compound, space group, functional, effective mass of electrons [m0]
B3Sb2As, P3m1, LDA (VWN), 0.31